formula	case	theory	remark	result
the reaction SiFN(CH3)2* → N(CH3)2* + SiF* on Mo/Si-terminated tetragonal MoSi2(110)	-	rev-vdW-DF2	not checked against measurements	reaction energy at infinite separation of the adsorbed species 0.43 eV
splitting of chemisorbed CH<sub>3</sub>NCH<sub>2</sub> into adsorbed CH<sub>3</sub>NCH and a hydrogen adatom on Al-terminated Ni<sub>2</sub>Al<sub>3</sub>(10-11)	-	RPBE//rev-vdW-DF2	not checked against measurements	reaction energy at infinite separation of the adsorbed species 0.07 eV
the reaction CHCN* → CH* + CN* on Al-terminated NiAl(100)	-	optB88-vdW//rev-vdW-DF2	not checked against measurements	reaction energy at infinite separation of the adsorbed species 0.06 eV
CH<sub>3</sub>C(O)CHC(CH<sub>2</sub>)O* → CH<sub>3</sub>CCHC(CH<sub>2</sub>)O* + O*, Al/Cu-terminated θ-CuAl<sub>2</sub>(101)	-	r2SCAN+rVV10//rev-vdW-DF2	not checked against measurements	reaction energy at infinite separation of the adsorbed species -0.99 eV
bond scission of adsorbed SiF<sub>2</sub>(CH<sub>3</sub>)<sub>2</sub> that gives SiF(CH<sub>3</sub>)<sub>2</sub>* and F* on platinum (111)	-	r2SCAN+rVV10//rev-vdW-DF2	not checked against measurements	reaction energy at infinite separation of the adsorbed species 1.00 eV
the reaction HfCp2N* → HfCp2* + N* on Hf/N-terminated HfN(100)	-	optB88-vdW//rev-vdW-DF2	this method puts whole depositions too far uphill; an adsorbate's ring lies on the surface, and has nearly left its metal	reaction energy at infinite separation of the adsorbed species 2.31 eV
reaction Co(iPr-dad)2* → Co(iPr-dad)* + iPr-dad* on Co/Si-terminated CoSi(100) precovered with 15.4 Si per nm²	1.56 nm² cell, iPr-dad: 1,4-diisopropyl-1,4-diazabutadiene	rev-vdW-DF2	this method puts whole depositions too far uphill; the surface itself rearranges; an adsorbed state may be short-lived; the layer rearranges into a higher form than its reference, and a lower one may exist; the layer is metastable	reaction energy at infinite separation of the adsorbed species -3.01 eV
the reaction CH3CH2I* → CH2CH2I* + H* on Ir(111) precovered with 1.9 (Cp) per nm²	1.61 nm² cell	rev-vdW-DF2	not checked against measurements; the layer has a lower arrangement that the search missed	reaction energy at infinite separation of the adsorbed species -0.16 eV
dissociation of adsorbed CH<sub>3</sub>OH to adsorbed CH<sub>3</sub> and OH on Si-terminated HfSi(210) (lattice constants b < c < a)	-	rev-vdW-DF2	not checked against measurements	reaction energy at infinite separation of the adsorbed species -0.79 eV
loss of one H atom from adsorbed CH<sub>3</sub>CH<sub>2</sub>OH to the Ru(0001) surface, leaving CH<sub>2</sub>CH<sub>2</sub>OH* and H*, at an oxygen precoverage of 9.8 atoms per nm²	slab area 1.02 × 10⁻¹⁴ cm² per cell	optB88-vdW//rev-vdW-DF2	not checked against measurements	reaction energy at infinite separation of the adsorbed species 0.76 eV
bare β-Ga<sub>2</sub>O<sub>3</sub>(010) slab	etch step *GaBr2 + HBr(g) → *GaBr2-Br + H (on 1 O) (HBr splitting its H-Br bond; once the site has reacted with 2 HBr), simulation box with 1.37 nm² in-plane area	HSE06-D3(BJ)//r2SCAN+rVV10	not checked against measurements; other bonds change too; the surface is metastable, as it has a lower form	reaction energy from separated reactants to product -1.91 eV
reaction Al(CH3)* → Al* + CH3* on Al-terminated D023-ZrAl3(110)	-	optB88-vdW//rev-vdW-DF2	this method puts whole depositions too far uphill	reaction energy at infinite separation of the adsorbed species 0.11 eV
adsorbate-free Si(001)-(2×1) strained biaxially by +1.5% in the surface plane	reaction In (adatom) + Si (top layer) → In (top layer) + Si (adatom) (an adatom's exchange into the top layer), slab model with a 2.44 nm² lateral cell	r2SCAN+rVV10	not checked against measurements; its electronic state is in doubt	E<sub>rxn</sub> 0.43 eV
amorphous phase of Na<sub>2</sub>Si<sub>2</sub>O<sub>5</sub>	reaction Na-O + H2 → Na-H + H-O of one molecule with one Na-O bond, single typical site, bond length 2.24 Å, first shell of target Na: 5 O, of leaving O: 1 Si and 3 Na, angles to the bond at O: 86°, 116°, 120°	rev-vdW-DF2 on r2SCAN+rVV10 geometries	the same calculation in r2SCAN+rVV10 missed its lab check on reaction energies; a learned potential made the glass; other bonds change too; the search is unsure in glasses with a metal; the attacked bond doesn't fully break; includes a lasting rearrangement of the glass	energy change on reaction, starting from the free gas and the gas-free glass (negative when favoured) 1.65 eV
(100)-oriented nickel with a clean surface	etch step XeF2(g) → F (on 2 Ni) + XeF (on 2 Ni) (XeF2 breaking its Xe-F bond), periodic surface cell, 0.96 nm² in area	r2SCAN+rVV10	not checked against measurements	reaction energy from the separated reactants to the product -3.08 eV
Si(100)-(2×1), with one F on each dimer atom	etch step F(g) → F (on its neighbour Si), with the surface's Si-Si parted (the first reaction of F• near the C-Si back bond of (*Si)CF3; once the site has reacted with 2 F2; C in place of the reacting Si atom), 1.18 nm² cell	rev-vdW-DF2//r2SCAN+rVV10	not checked against measurements	reaction energy from the separated reactants to the product -3.64 eV
α-cristobalite SiO<sub>2</sub>(101) with a single-silanol density of 4.9 nm⁻²	reaction Sn-O-H* + SiH(NMe2)3 → Sn-O-SiH(NMe2)2* + HNMe2 (next cycle's ligand exchange; following O-H* + SnCl4 → O-SnCl3* + HCl and then O-SnCl3* + H2O → O-SnCl2(OH)* + HCl and then O-SnCl2(OH)* + H2O → O-SnCl(OH)2* + HCl and then O-SnCl(OH)2* + H2O → O-Sn(OH)3* + HCl; the grafted Sn is bonded to one O and one OH of the surface), simulation box cross-sectional area: 1.63 nm2	HSE06-D3(BJ)//r2SCAN+rVV10 with a ωB97M-V cluster correction	not checked against measurements; the starting surface has a lower form	reaction energy from separated reactants to separated products -1.35 eV; pre-desorption reaction energy E<sub>rxn</sub> (vs. separated reactants) -2.07 eV; ΔE<sub>des</sub> (gaseous product) 0.73 eV
surface step Si<sub>3</sub>H<sub>8</sub>(ads) → SiH<sub>3</sub>SiH<sub>2</sub>(ads) + SiH<sub>3</sub>(ads) on Ni/Si-terminated NiSi(111) with a preadsorbed CH<sub>2</sub>CHCH<sub>2</sub> coverage of 1.7 nm⁻²	slab area 1.16 × 10⁻¹⁴ cm² per cell	optB88-vdW//rev-vdW-DF2	not checked against measurements	reaction energy at infinite separation of the adsorbed species -1.26 eV
amorphous phase of SrTiO<sub>3</sub>	reaction Sr-O + NH3 → Sr-NH2 + H-O of one molecule with one Sr-O bond, 2.61 Å bond (low-product choice), Sr attacked with 8 O neighbours, leaving O with 1 Ti and 3 Sr neighbours at 87°, 104° and 159° to the bond	r2SCAN on r2SCAN+rVV10 geometries	the same calculation in r2SCAN+rVV10 missed its lab check on reaction energies; a learned potential made the glass; other bonds change too; the search is unsure in glasses with a metal; the attacked bond doesn't fully break	energy change on reaction, starting from the free gas and the gas-free glass (negative when favoured) 0.42 eV
amorphous phase of As<sub>2</sub>Se<sub>3</sub>	reaction Se-Se + H2 → Se-H + H-Se of one molecule with one Se-Se bond, mean from a sample of 3 typical bonds	r2SCAN+rVV10	this method missed its lab check on reaction energies; a learned potential made the glass; many such bonds gave no path	energy change on reaction, starting from the free gas and the gas-free glass (negative when favoured) 0.13 eV
surface reaction CH<sub>2</sub>NC(CH<sub>3</sub>)NCH_ads → CHNC(CH<sub>3</sub>)NCH_ads + H_ads on RuAl(110), Al/Ru termination	-	optB88-vdW//rev-vdW-DF2	not checked against measurements	reaction energy at infinite separation of the adsorbed species -0.21 eV
hydroxylated anatase TiO2(001), with 4.7 terminal OH per nm²	reaction O-H* + SiCl4 → O-SiCl3* + HCl (first ligand exchange), 1.28 nm² cell	RPBE//r2SCAN+rVV10	not checked against measurements	reaction energy from separated reactants to separated products, best site found 0.01 eV
bond scission of adsorbed Rh(CH<sub>2</sub>CHCH<sub>2</sub>)(CO)<sub>2</sub> that gives Rh(CH<sub>2</sub>CHCH)(CO)<sub>2</sub>* and H* on rhodium (100)	-	r2SCAN+rVV10//rev-vdW-DF2	this method puts whole depositions too far uphill	reaction energy at infinite separation of the adsorbed species -0.26 eV
the reaction Al(CH3CH(CH2)CH3)2(Cp)* → Al(CH3CH(CH2)CH3)2* + (Cp)* on Al/Cu-terminated η2-CuAl(001) (axes b < c < a)	-	RPBE//rev-vdW-DF2	this method puts whole depositions too far uphill; an adsorbate's ring lies on the surface, and has nearly left its metal	reaction energy at infinite separation of the adsorbed species -0.67 eV